Calculated properties

formula, case, functional, remark, longitudinal surface stress along the 4.93 Å edge of the surface cell (negative if compressive) [N/m], surface stress perpendicular to the 4.93 Å cell edge (tensile positive) [N/m], shear surface stress along the 4.93 Å cell edge (absolute value) [N/m]
freestanding (112)-oriented tetragonal ZrO2 (P42/nmc) thin film with a thickness of 8 cation layers, "3.6 × 3.6 × 5.2 Å cell setting, -3% equibiaxial strain, adsorbate-free", r2SCAN+rVV10, not checked against measurements; it may have no barrier to the lower form; only metastable, -1.18, 8.32, 0.16